[LDA] monoclinic hafnium oxide (P2₁/c, #14), (100) facet, 15.1 Å thick film: electron affinity = 4.0 eV [observed: HfO2 (phase not stated): electron affinity = 2.7 eV]
[HSE06] In₇GaSe₈, neutral Se-on-In antisite defect (Se_In) (site 1 of 3) in a sheet, 32-atom simulation cell (remark: doubtful): ionization potential = 6.5 eV
[EAM (force field)] Co2NiCu2 (I4mm), (110) surface, 6.9 Å film: surface energy = 1.8 J/m²
[rVV10] monoclinic V₂Sn₂S₅Se₃ (Cm, #8): energy of formation = -0.6 eV per atom
[HISS+SOC] MgY2Ga2 (P4/mbm), (100) surface, 11.0 Å film (remark: doubtful: it includes the strain energy of another functional's geometry): surface energy = 1.4 J/m²
[MS-B86bl] TaNb2MoW2 (C2/m) (remark: doubtful: it includes the strain energy of another functional's geometry): energy of mixing from TaNb2Mo3 and TaNb2W3 in the P2/m structure = -2.338 meV/atom
[HSE06] SrAgIn2 (R-3m), (11-20) surface, 7.0 Å film: density of states within about 0.2 eV of the Fermi level = 0.369 states/eV per atom
[HSE06] Hf5C4N, (100) film, about 11 Å thick ({310} on the underlying cubic axes): theoretical band gap = 0.0 eV
[HSE06] orthorhombic Ba₄AsSe₂ (Cmcm, #63), (010) facet, 15.1 Å thick film (remark: doubtful): density of states within about 0.2 eV of the Fermi level = 0.496 states/eV per atom
[HSEsol] cubic Cs₂PoI₆ (Fm3̄m, #225), (111) facet, 6.8 Å thick film: theoretical band gap = 2.8 eV
[HSE06] monoclinic Fe₂SN₃ (Pm, #6) (remark: doubtful: it relaxed to a cell whose proportions differ from the given one's by over 8%): density of states within about 0.4 eV of the Fermi level = 0.196 states/eV per atom, spin polarisation near the Fermi level = 22.99 %, largest spin moment on one atom = 1.055 μB
[PET-MAD-S 1.6 (machine-learned potential)] trigonal ZrNb₂MoN₄ (P3m1, #156), (112̄0) facet, 6.0 Å thick film: surface energy = 2.2 J/m²
[r2SCAN] trigonal Ba₃SrTa₂O₉ (P3̄m1, #164), C-on-O substitution (C_O) (6-fold site), doped with 11.1% carbon: net spin moment of the cell = 2 μB
[HSE06] orthorhombic Mg₂CdZn₂O₅ (Imm2, #44): theoretical widest gap near the Fermi level = 2.599 eV, theoretical gap between filled and empty levels = 2.599 eV
[SCAN+rVV10] tetragonal CaMg₆VO₈ (P4/mmm, #123), neutral O-site vacancy (v_O) (next to 5 Mg and 1 V), pure-element reservoirs, 32-atom supercell (remark: doubtful: it includes the strain energy of another functional's geometry): defect formation energy = 7.0 eV
[r2SCAN] tetragonal Ta₄FePt (P4/mcc, #124), neutral Fe-site vacancy (V_Fe), 24-atom simulation cell: density of states within about 0.4 eV of the Fermi level = 0.934 states/eV per atom
[SCAN+rVV10] orthorhombic Ga₅PAs₃Sb (Imm2, #44), (010) facet, 4.0 Å thick film: theoretical band gap = 1.1 eV
[r2SCAN] triclinic Cs₃CuF₆ (P1̄, #2), Cl-on-F substitution (Cl_F) (site 3 of 3), 1/18 substitution: net spin moment of the cell = 6 μB, largest spin moment on one atom = 1.143 μB
[HSE06] cubic FeRhCoGa (F4̄3m, #216), (110) facet, 8.2 Å thick film: density of states within about 0.2 eV of the Fermi level = 0.294 states/eV per atom, spin polarisation near the Fermi level = 9.21 %, largest spin moment on one atom = 3.496 μB
[PBEsol] orthorhombic UPb₂ (Cmmm, #65), (100) facet, 6.7 Å thick film: density of states within about 0.2 eV of the Fermi level = 1.927 states/eV per atom, spin polarisation near the Fermi level = 21.25 %
[PET-OMat-S (machine-learned potential)] Pd2AuSn4 (C2/m): bulk modulus = 73 GPa
[rVV10] tetragonal Ir₄Pt₂Al₃Co₃ (I4/mmm, #139): net moment = 0.4 μB per atom
[r2SCAN+SOC] Hf2TiN (Immm), (010) surface, 4.1 Å film: theoretical band gap = 0.0 eV
[PBEsol] trigonal AuSnBi (P3m1, #156), (112̄0) facet, 4.2 Å thick film: work function = 4.4 eV